We ran r²SCAN+U+rVV10 on Rb4FeSbCl12 (P4/mmm) and found that its electron density-of-states effective mass is 1.1 m_0, its effective conduction band density of states (300 K) is 3e+19 cm⁻³, its energy offset of the next same-spin conduction band is 0.38 eV, its hole effective mass mh* is 2.3 m_0, its valence-band density-of-states effective mass is 3.4 m_0 and its effective density of states for holes at T = 300 K is 1.5e+20 cm⁻³.